DFT results

MgCd3SeTe3 [R3m]
functional: SG4
volume: 32 A^3/atom

Rb2I3BrF2 [Cmcm], Amm2 order with 50% unlike pairs
functional: PET-MAD-S 1.6+D3(BJ) (machine-learned potential)
volume: 33 A^3/atom

CuCd2ScTe4 [Fmm2]
functional: DFT (r2SCAN)
volume: 33 A^3/atom

RhPd4Zn5 [P4/mmm], +3% uniaxial strain along [001]
functional: MACE-MPA-0 (machine-learned potential)
volume: 14 A^3/atom

In5AlN4P2 [P3m1]
functional: DFT (r2SCAN)
volume: 18 A^3/atom

TiNbPd8 [P4/m], at 4 GPa
functional: DFT-PBEsol
volume: 14 A^3/atom

Y2AuCu [Pmc21]
functional: PET-MAD-S 1.6 (machine-learned potential)
volume: 23 A^3/atom

Ir3AgCu2 [P3m1]
functional: DFT (r2SCAN)
volume: 14 A^3/atom